According to vdW-DF-cx, Al2 Ir1 Pt2 (space group P-3m1, no. 164) has a bulk modulus K of 186 GPa.
According to DFT (PBEsol), W2RuNi (space group P4/mmm) has a bulk modulus K of 309 GPa.
According to hybrid DFT (HSE06), Zr3TiPd2 (space group Amm2) has a bulk modulus K of 133 GPa.
At the rev-vdW-DF2 level, Ge1 Mg3 O1 (space group Pm-3m, no. 221) shows a bulk modulus K of 80 GPa.
According to MACE-MPA-0 (machine-learned potential), Mg3Zn3SSe2Te3 (space group Pm) has a bulk modulus K of 45 GPa.
At the DFT (PBEsol) level, Bi1 Ni2 (space group Fd-3m, no. 227) shows a bulk modulus K of 135 GPa.
According to SevenNet-l3i5 (machine-learned potential), Cu2 Li1 S4 Sb1 (space group I-42m, no. 121) has a bulk modulus K of 51 GPa.
At the DFT (LDA) level, H4 Pd1 Sr1 (space group Immm, no. 71) shows a bulk modulus K of 45 GPa.